At the ωB97X-D3(BJ) level, the first-order saddle point on the gas-phase protolysis pathway from WCl₅F + HF to WCl₄F₂ + HCl (singlet path) shows an abs(ν_imag) of 470 1/cm and a q_Hirshfeld (first reactant fragment) of 0.04 e.
At the ωB97X-D3(BJ) level, the transition structure for formation of RhH(CH₂CHCH₂)₂ and GeH₃CH₂CHCH₂ via gas-phase ligand exchange of Rh(CH₂CHCH₂)₃ with GeH₄ (singlet path) shows an abs(ν_imag) of 137 1/cm, a length of the additional Rh-Ge bond between the two reactants of 2.65 Å, a Mayer bond order (MBO) of the additional Rh–Ge bond linking the reactants of 0.40 and a q_Hirshfeld (first reactant fragment) of 0.06 e.
According to ωB97X-D3(BJ), the transition state of the gas-phase abstraction Al(C2H5)3 + H → Al(C2H4)(C2H5)2 + H2 (doublet path) has an abs(ν_imag) of 651 1/cm, a length of the additional Al-H bond between the two reactants of 1.82 Å, a Mayer bond order (MBO) of the additional Al–H bond linking the reactants of 0.46, a q_Hirshfeld (first reactant fragment) of 0.05 e and an excess of spin-up over spin-down electrons on the first reactant's atoms of 0.80.
At the ωB97X-D3(BJ) level, the first-order saddle point on the gas-phase protolysis pathway from Ta(CH₃)₃ClF + HF to Ta(CH₃)₃F₂ + HCl (singlet path) shows an abs(ν_imag) of 237 1/cm and a q_Hirshfeld (first reactant fragment) of 0.01 e.
According to ωB97X-D3(BJ), the first-order saddle point on the gas-phase protolysis pathway from GeHI₃ + HI to GeI₄ + H₂ (singlet path) has an abs(ν_imag) of 1089 1/cm, a length of the additional Ge-H bond between the two reactants of 1.95 Å, a Mayer bond order (MBO) of the additional Ge–H bond linking the reactants of 0.17 and a q_Hirshfeld (first reactant fragment) of 0.20 e.
At the ωB97X-D3(BJ) level, the first-order saddle point on the gas-phase protolysis pathway from AlCl₃ + PH₃ to Al(PH₂)Cl₂ + HCl (singlet path) shows an abs(ν_imag) of 602 1/cm and a q_Hirshfeld (first reactant fragment) of -0.10 e.
According to ωB97X-D3(BJ), the transition structure for formation of ZrHF₃ and SiHCl₂F via gas-phase ligand exchange of ZrF₄ with SiH₂Cl₂ (singlet path, step 1 of 2) has an abs(ν_imag) of 100 1/cm, a length of the additional Zr-Si bond between the two reactants of 2.90 Å, a Mayer bond order (MBO) of the additional Zr–Si bond linking the reactants of 0.18, a length of the additional Zr-Cl bond between the two reactants of 2.75 Å, a Mayer bond order (MBO) of the additional Zr–Cl bond linking the reactants of 0.32 and a q_Hirshfeld (first reactant fragment) of -0.08 e.
According to ωB97X-D3(BJ), the transition state for the insertion reaction CoCl₂ + SiF₂ → Co(SiClF₂)Cl in the gas phase (quartet path, step 2 of 2) has an abs(ν_imag) of 99 1/cm, a q_Hirshfeld (first reactant fragment) of 0.02 e and an excess of spin-up over spin-down electrons on the first reactant's atoms of 2.91.
According to ωB97X-D3(BJ), the transition state of the gas-phase ligand exchange InF3 + GeH4 → InHF2 + GeH3F (singlet path) has an abs(ν_imag) of 291 1/cm, a length of the additional In-Ge bond between the two reactants of 3.08 Å, a Mayer bond order (MBO) of the additional In–Ge bond linking the reactants of 0.18 and a q_Hirshfeld (first reactant fragment) of -0.17 e.
At the ωB97X-D3(BJ) level, the transition structure for formation of SnH₃(CH₃) and AlH₂(CH₃) via gas-phase ligand exchange of SnH₂(CH₃)₂ with AlH₃ (singlet path) shows an abs(ν_imag) of 271 1/cm, a length of the additional Sn-Al bond between the two reactants of 2.84 Å, a Mayer bond order (MBO) of the additional Sn–Al bond linking the reactants of 0.27 and a q_Hirshfeld (first reactant fragment) of 0.16 e.
According to ωB97X-D3(BJ), the first-order saddle point on the gas-phase protolysis pathway from Hf(CH₃O)₃I + HI to Hf(CH₃O)₂I₂ + CH₃OH (singlet path) has an abs(ν_imag) of 156 1/cm and a q_Hirshfeld (first reactant fragment) of -0.03 e.
At the ωB97X-D3(BJ) level, the transition state of the gas-phase protolysis InH2(CH3) + H2 → InH3 + CH4 (singlet path) shows an abs(ν_imag) of 1614 1/cm, a length of the additional In-H bond between the two reactants of 1.87 Å, a Mayer bond order (MBO) of the additional In–H bond linking the reactants of 0.23 and a q_Hirshfeld (first reactant fragment) of 0.05 e.
According to ωB97X-D3(BJ), the transition state of the gas-phase abstraction Ta(CH3)3Cl2 + O → Ta(CH2)(CH3)2Cl2 + OH (triplet path) has an abs(ν_imag) of 1420 1/cm, a length of the additional Ta-O bond between the two reactants of 1.80 Å, a Mayer bond order (MBO) of the additional Ta–O bond linking the reactants of 1.63, a q_Hirshfeld (first reactant fragment) of 0.31 e and an excess of spin-up over spin-down electrons on the first reactant's atoms of 1.86.
According to ωB97X-D3(BJ), the transition state of the gas-phase protolysis Si(CH3)2(N(CH3)2)(NH2) + NH3 → Si(CH3)(N(CH3)2)(NH2)2 + CH4 (singlet path) has an abs(ν_imag) of 1046 1/cm, a length of the additional Si-H bond between the two reactants of 1.99 Å, a Mayer bond order (MBO) of the additional Si–H bond linking the reactants of 0.13 and a q_Hirshfeld (first reactant fragment) of -0.22 e.
According to B3LYP-D4/C-PCM, Sc-O acid hydrolysis TS with H₃O⁺ in water, ScF₂(H₂O)-OSc(OH)₂(H₂O) cluster model of Sc₂O₃ (3 further explicit waters, etchant at 1 mol/L, hydrolysis; at this point: Sc-O breaks) has a magnitude of the unstable-mode frequency of 84 1/cm.
At the ωB97X-D3(BJ) level, the transition state of the gas-phase ligand exchange Ti(CH3)I3 + Al(CH3)3 → Ti(CH3)2I2 + Al(CH3)2I (singlet path) shows an abs(ν_imag) of 72 1/cm and a q_Hirshfeld (first reactant fragment) of 0.20 e.
At the B3LYP-D4/C-PCM level, the second transition state in the aqueous cleavage of the Hf-N bond of Hf(OH)3-NHHf(OH)3 (a cluster model of the oxidised surface of a nitride of Hf) by F⁻ (3 further explicit waters, etchant at 1 mol/L, a path on which the metal first binds the new group; at this point: Hf-N breaks) shows a magnitude of the unstable-mode frequency of 67 1/cm.
At the ωB97X-D3(BJ) level, the TS for the gas-phase reaction VOCl₃ + CH₃CH(CH₃)OH → VO(CH₃CH(CH₃)O)Cl₂ + HCl, a protolysis (singlet path) shows an abs(ν_imag) of 797 1/cm and a q_Hirshfeld (first reactant fragment) of -0.12 e.
According to ωB97X-D3(BJ), the first-order saddle point on the gas-phase protolysis pathway from Hf(CH₃O)(OH)₃ + H₂O to Hf(OH)₄ + CH₃OH (singlet path) has an abs(ν_imag) of 797 1/cm and a q_Hirshfeld (first reactant fragment) of 0.03 e.
At the ωB97X-D3(BJ) level, the transition state of the gas-phase abstraction In(CH3)3 + F → In(CH2)(CH3)2 + HF (doublet path) shows an abs(ν_imag) of 607 1/cm, a length of the additional In-F bond between the two reactants of 2.31 Å, a Mayer bond order (MBO) of the additional In–F bond linking the reactants of 0.30, a q_Hirshfeld (first reactant fragment) of 0.25 e and an excess of spin-up over spin-down electrons on the first reactant's atoms of 0.95.
According to ωB97X-D3(BJ), the transition state of the gas-phase oxidative addition CuCp + CH3OH → CuH(CH3O)Cp (singlet path) has an abs(ν_imag) of 715 1/cm and a q_Hirshfeld (first reactant fragment) of 0.27 e.
At the ωB97X-D3(BJ) level, the transition state of the gas-phase ligand exchange TaH3Cp2 + Al(CH3)3 → TaH3(CH3)Cp + Al(CH3)2Cp (singlet path) shows an abs(ν_imag) of 116 1/cm, a length of the additional Ta-Al bond between the two reactants of 2.73 Å, a Mayer bond order (MBO) of the additional Ta–Al bond linking the reactants of 0.35, a length of the additional H-Al bond between the two reactants of 1.72 Å, a Mayer bond order (MBO) of the additional H–Al bond linking the reactants of 0.40 and a q_Hirshfeld (first reactant fragment) of 0.12 e.
At the ωB97X-D3(BJ) level, the transition structure for formation of MoO(CH₃)Cl₃ and In(CH₃)₂Cl via gas-phase ligand exchange of MoOCl₄ with In(CH₃)₃ (singlet path) shows an abs(ν_imag) of 77 1/cm and a q_Hirshfeld (first reactant fragment) of 0.12 e.
At the ωB97X-D3(BJ) level, the transition state of the gas-phase ligand exchange NbCp(CO)4 + Al(CH3)3 → Nb(CH3)(CO)4 + Al(CH3)2Cp (singlet path) shows an abs(ν_imag) of 64 1/cm, a length of the additional Nb-Al bond between the two reactants of 2.83 Å, a Mayer bond order (MBO) of the additional Nb–Al bond linking the reactants of 0.19, a length of the additional Nb-C bond between the two reactants of 2.41 Å, a Mayer bond order (MBO) of the additional Nb–C bond linking the reactants of 0.52 and a q_Hirshfeld (first reactant fragment) of 0.09 e.